1. La3MgN [Pmmm], (010) in-plane biaxial strain of -1%: HSE12s density of states within about 0.2 eV of the Fermi level 0.867 states/eV per atom, energy relative to the unstrained cell 1.384 meV/atom, mean in-plane stress, positive in tension -0.751 GPa